DFT results

| Crystal | System | Method | Remark | Result |
|---|---|---|---|---|
| methylated a-SiO2 (SiOCH model) with 2.8 Si-CH3 and 1.4 OH per nm² | inhibitor layer of phenol (bound by phenol → C6H5O* + H*, opening a bond of the surface), lateral cell area: 1.45 nm² | r2SCAN+rVV10 | this method missed its lab check on layers' densities and losses; one patch of a glass that a learned potential made; the slab may have a lower form; this layer may not form | reaction energy per added molecule from 0 to 0.7 per nm² -0.91 eV; reaction energy per added molecule from 0.7 to 1.4 per nm² -0.72 eV; reaction energy per added molecule from 1.4 to 2.1 per nm² -1.12 eV; reaction energy per added molecule from 2.1 to 2.8 per nm² -0.47 eV; reaction energy per added molecule from 2.8 to 3.4 per nm² -0.77 eV |
| reaction Al(Me-amd)(CH3)* → Al(Me-amd)* + CH3* on Al-terminated RuAl(100) | Me-amd: N,N'-dimethylacetamidinate | RPBE//rev-vdW-DF2 | this method puts whole depositions too far uphill | reaction energy E_rxn, non-interacting separate adsorbates 0.40 eV |
| tetragonal (P42/nmc) ZrO2 with Ge on 12.5% of the cation sites, with the dopants clustered on neighbouring sites | stress-free, Zr28Ge4O64 cell | DFT (PBEsol) | the same calculation in r2SCAN+rVV10 missed its lab check | ⟨ε^S⟩, static relative permittivity 39.4; smallest principal static relative permittivity, strain-clamped 20.4; ε_2^S (static, ε_1^S ≤ ε_2^S ≤ ε_3^S, principal values) 46.9; highest principal static relative permittivity at constant strain 50.8 |
| decomposition of adsorbed CH3N(C)CHCN(C)CH3 to adsorbed CH3N(C)CHC and adsorbed CH3NC on the Co(0001) surface | - | optB88-vdW//rev-vdW-DF2 | not checked against measurements | reaction energy E_rxn, non-interacting separate adsorbates -0.20 eV |